PBE predicts that ordered Mg$_{0.25}$Zn$_{0.75}$S (Cm) has a volume of 20.9 Å³ per atom.